According to WC, ZrNbSi2As2 (P4mm) (on the lattice of TiNbSi2As2) has a density of states within about 0.2 eV of the Fermi level of 0.266 states/eV per atom.
According to r2SCAN, ZnPt<sub>2</sub>Si<sub>2</sub> (C2/m) has a density of states within about 0.2 eV of the Fermi level of 0.262 states/eV per atom.
At the r2SCAN level, CaMg<sub>2</sub>Ag<sub>2</sub> (I4/mmm) (+2% (100) biaxial strain) shows a density of states within about 0.2 eV of the Fermi level of 0.469 states/eV per atom.
According to LDA, Ni2Si (Fm-3m) has a density of states within about 0.2 eV of the Fermi level of 0.663 states/eV per atom and a mean Fermi velocity of 4.464 10⁵ m/s.
According to PBEsol, rhombohedral EuOF has a density of states within about 0.2 eV of the Fermi level of 1.581 states/eV per atom, a spin polarisation near the Fermi level of 100 % and a largest spin moment on one atom of 6.050 μB.
According to BEEF-vdW, La2Ni2Sn (Immm) has a density of states within about 0.2 eV of the Fermi level of 0.592 states/eV per atom.
According to BEEF-vdW, LuZnGa5 (P4/mmm) has a density of states within about 0.2 eV of the Fermi level of 0.324 states/eV per atom.
According to optB88-vdW, HfZrNi4B4 (Cmmm) (+3.6% shear strain between [001] and [010]) has a density of states within about 0.2 eV of the Fermi level of 0.549 states/eV per atom.
At the AM05+SOC level, Mg4AuSn (I422) shows a density of states within about 0.2 eV of the Fermi level of 0.410 states/eV per atom.
At the PBEsol+SOC level, Ti<sub>2</sub>Ta<sub>4</sub>N<sub>3</sub> (Cm) shows a density of states within about 0.2 eV of the Fermi level of 0.331 states/eV per atom.
At the HSE06 level, YScSi<sub>2</sub> (Amm2) (in the YScGe<sub>2</sub> lattice) shows a density of states within about 0.2 eV of the Fermi level of 0.446 states/eV per atom and a mean Fermi velocity of 5.286 10⁵ m/s.
According to r2SCAN+rVV10, Ti<sub>3</sub>MoAl<sub>2</sub> (P4/mmm) has a density of states within about 0.2 eV of the Fermi level of 0.602 states/eV per atom.